Computed values

DFT-HSE06 run on Pd2Au3AgIn3 (P-62m) finished: density of states within about 0.4 eV of the Fermi level = 0.287 states/eV per atom
DFT-HSE06 run on Sc3CuZn2CdSi2 (Amm2) finished: density of states within about 0.4 eV of the Fermi level = 0.231 states/eV per atom